DFT results

Within DFT (r2SCAN), GaPdYLa in Amm2 is found to have an electron-phonon resistivity at 300 K of 79.8 μΩ·cm.

Within DFT (r2SCAN), Lu3C2 in P-3m1 (lattice parameters set to Y3C2 values) (remark: doubtful) is found to have an electron-phonon resistivity at 300 K of 48.1 μΩ·cm.

MoRuRhPt in Pmmm was studied in DFT (r2SCAN), where its electron-phonon resistivity at 300 K equals 20.9 μΩ·cm.

Within DFT-PBEsol, SrLaCuGa in F-43m is found to have an electron-phonon resistivity at 300 K of 43.9 μΩ·cm.

VPd2Zn in P4/mmm (on the lattice of VPd2Au) was studied in DFT-PBEsol, where its electron-phonon resistivity at 300 K equals 20.6 μΩ·cm.

GaCuCaSr in Amm2 (lattice parameters set to SrCaPdGa values) was studied in DFT-PBEsol, where its electron-phonon resistivity at 300 K equals 31.0 μΩ·cm.

AlPt2Y in R-3m was studied in DFT (r2SCAN), where its electron-phonon resistivity at 300 K equals 13.8 μΩ·cm.

Al2CuCo in Cmme was studied in DFT (r2SCAN) (remark: doubtful), where its electron-phonon resistivity at 300 K equals 16.8 μΩ·cm.

Within DFT-PBEsol, TaNbCSn in P-3m1 is found to have an electron-phonon resistivity at 300 K of 14.7 μΩ·cm.

BaAgIn6 in P4/mmm was studied in DFT-PBEsol, where its electron-phonon resistivity at 300 K equals 23.2 μΩ·cm.

RuPt2Zn in I-4m2 was studied in DFT-PBEsol, where its electron-phonon resistivity at 300 K equals 44.7 μΩ·cm.

Within DFT-PBEsol, Ga2Ni4TiY in P-6m2 is found to have an electron-phonon resistivity at 300 K of 32.1 μΩ·cm.

Within DFT-PBEsol, Ru3Sc3BP2 in P-62m is found to have an electron-phonon resistivity at 300 K of 36.9 μΩ·cm.

Within DFT (r2SCAN), BaCu2AsP in I4mm (on the lattice of BaRh2AsP) is found to have an electron-phonon resistivity at 300 K of 29.5 μΩ·cm.

Sr2MgAu in R3m was studied in DFT (r2SCAN), where its electron-phonon resistivity at 300 K equals 22.3 μΩ·cm.

ZrScMg in I4mm was studied in DFT-PBEsol, where its electron-phonon resistivity at 300 K equals 38.5 μΩ·cm.